Simulation summary

r²SCAN gives La3Ni2Ga3 [Cmcm] a calculated density of 6.97 g/cc, a signed distance to the hull of all other phases (positive above) of 63 meV/atom, a crystal binding energy relative to isolated atoms of 4.27 eV atom⁻¹ and a total density of states (TDOS) at E_F of 0.74 per eV per atom.

r²SCAN gives cubic uranium dinitride (UN2) [Fm-3m, #225] a calculated density of 12.12 g/cc, a signed distance to the hull of all other phases (positive above) of -37 meV/atom and a crystal binding energy relative to isolated atoms of 6.57 eV atom⁻¹. Measurements on it find a density of 11.73 g/cm³ (cubic, theoretical (full) density).